Calculated properties

HISS predicts that tetragonal Ti-Pt-Al compound TiPt₂Al (P4/mmm) has a mean atomic volume of 14.5 Å^3/atom. hybrid DFT (HSE06) gives orthorhombic Al₃Si₅N₉O (Pbcm) a calculated E_gap of 2.56 eV. MS-B86bl gives monoclinic As₂Se₃ (diarsenic triselenide) (C2/m) (remark: doubtful) a hole effective mass (harmonic mean over directions) of 0.507 m₀. HSE06+D3(BJ) predicts that C2H6Hg (P21/c) has a mean atomic volume of 11.0 Å^3/atom. DFT-PBEsol gives antiperovskite FeCo₃N (remark: without LO-TO splitting) a maximum zone-center phonon frequency (no LO-TO splitting) of 673 1/cm. hybrid DFT (HSE06) gives M-type lutetium orthotantalate (biaxially strained by +0.5% in the (001) plane) a calculated E_gap of 5.70 eV. PET-OMat-S (machine-learned potential) gives monoclinic LuAu₃As₂ (lutetium gold arsenide) (C2/m) (under an applied pressure of 5 GPa) a mean atomic volume of 19.5 Å^3/atom. DD-PBE0 gives rhombohedral Rb₃VSeTe₃ (R3m) a calculated minimum direct band gap of 1.792 eV.